r²SCAN-D4//ωB97X-D3(BJ) predicts that dissociative electron capture by gaseous SiFClI$_2$ to give SiFClI + I⁻ (remark: not checked against measurements) has a thermodynamic threshold energy at 0 K of -0.03 eV.
r²SCAN-D4//ωB97X-D3(BJ) gives the gas-phase ion-pair formation e⁻ + Rh(Me-amd)(cod) → Rh(cod)⁺ + Me-amd⁻ + e⁻ (Me-amd: N,N'-dimethylacetamidinato, cod: 1,5-cyclooctadiene) (remark: not checked against measurements) a thermodynamic threshold energy at 0 K of 8.15 eV.
B2GP-PLYP-D3(BJ)//ωB97X-D3(BJ) predicts that the gas-phase ion-pair formation e⁻ + WH4 → WH3⁺ (rearranged) + H⁻ + e⁻ (remark: not checked against measurements; a ground state's spin is unsure) has a thermodynamic threshold energy at 0 K of 10.93 eV.
B2GP-PLYP-D3(BJ)//ωB97X-D3(BJ) gives the reaction Zn(CF$_3$)$_2$(g) + e⁻ → Zn(CF$_3$)(g) + CF$_3$⁺(g) + 2e⁻ (remark: not checked against measurements) a thermodynamic threshold energy at 0 K of 12.03 eV.